crystal	space group	system	observed	functional	result
Tl3AsSe3	R3m	+1% biaxial strain in the (10-10) plane	unstrained Tl3AsSe3 (R3m): band gap = 1.3 eV	HSE06@PBE	calculated minimum direct energy gap 1.466 eV
Ge4Ni2PtRu	Pm, no. 6	+1.5% (010) biaxial strain, out-of-plane dimension fixed	-	LDA	average nearest-neighbour interatomic distance 2.390 Å; shortest bond length from Pt to its first coordination sphere 2.450 Å; distance from platinum to the furthest atom in its first coordination sphere 2.954 Å
K2NbO6V	Fm-3m, no. 225	-	-	MACE-MPA-0 (machine-learned potential)	K0 168 GPa
Cs	Im-3m	-	band gap = 0 eV (bcc, a metal, no gap)	PW91	calculated Eg 0.00 eV
Ni6Pd	R-3, no. 148	-	-	MACE-MPA-0 (machine-learned potential)	min. optical phonon freq. at Γ (imag. as negative) 141.3 cm⁻¹
GeN4Si2	P2_1/m, no. 11	(001) in-plane biaxial strain of -0.8%	-	GFN1-xTB (tight binding)	reciprocal of the direction-averaged inverse hole effective mass 2.121 m_0; total energy per atom referenced to zero strain 1.459 meV atom⁻¹; mean in-plane stress (negative in compression) -2.476 GPa
PtRu3	P-6m2, no. 187	(0001) in-plane biaxial strain of -0.5%	-	PBEsol	average volume per atom 13.7 Å³ per atom
Pb2In	I4/mmm	-	-	PBEsol	density of electronic states g(E) within roughly 0.2 eV on either side of the Fermi level 0.534 states/eV per atom; mean Fermi velocity ⟨vF⟩ 11.89 10⁵ m/s